First-principles data

interstitial H near the interface of HfO$_2$/SiO$_2$ on Si(001), 1.3 Å into the amorphous SiO2 from interface 1, the upper (001) face of Si against SiO2, bonded to 1 Si at charge +1, bonded to 1 Si at charge -1
functional: hybrid DFT (HSE06)
remark: one site in one model; shallow levels aren't counted; its rebonding leaves an atom further out short of a bond
stable charge with the Fermi level at the VBM of Si: 1 e
stable charge with the Fermi level at the CBM of Si: -1 e

N on the Si site near the interface of SiO$_2$ on Si(001), 2.9 Å into the Si from interface 2, at a site bonded to 4 Si
functional: DFT (r2SCAN)
remark: one site in one model; shallow levels aren't counted
stable charge with the Fermi level at the VBM of Si: 0.00 e
stable charge with the Fermi level at the CBM of Si: -1 e

H interstitial close to the Si(001)/HfO$_2$ interface, 0.1 Å into the amorphous HfO2 from interface 2, the lower (001) face of Si against HfO2, bonded to 1 O at charge +1, bonded to 1 H at charge -1
functional: hybrid DFT (HSE06)
remark: one site in one model; shallow levels aren't counted; the defect moves or rebonds away from this site; its depth differs with its charge
stable charge with the Fermi level at the VBM of Si: 1 e
stable charge with the Fermi level at the CBM of Si: -1 e

Si vacancy near the interface of a Hf$_{0.5}$Zr$_{0.5}$O$_2$/SiO$_2$ stack on Si(001), 7.2 Å into the Si from interface 1, the upper (001) face of Si against SiO2, at a site bonded to 4 Si
functional: HISS
remark: one site in one model; shallow levels aren't counted; a nearby site is lower; a lower state of another sort isn't counted; the defect moves or rebonds away from this site
stable charge with the Fermi level at the VBM of Si: 1 e
stable charge with the Fermi level at the CBM of Si: -2 e

interstitial H near the interface of ZrO$_2$/SiO$_2$ on Si(001), 1.6 Å into the amorphous ZrO2 from interface 3, the second interface of SiO2 with ZrO2, bonded to 1 O at charge +1, bonded to 2 Zr at charge -1
functional: HISS
remark: one site in one model; shallow levels aren't counted; its depth differs with its charge
stable charge with the Fermi level at the VBM of Si: 1 e
stable charge with the Fermi level at the CBM of Si: -1 e

an O vacancy near the interface of Si4O5N2 on Si(001), 4.7 Å into the amorphous Si4O5N2 from interface 1, at a site bonded to 2 Si
functional: HISS
remark: one site in one model; shallow levels aren't counted; the defect moves or rebonds away from this site; its rebonding leaves an atom further out short of a bond
stable charge with the Fermi level at the VBM of Si: 1 e
stable charge with the Fermi level at the CBM of Si: 0.00 e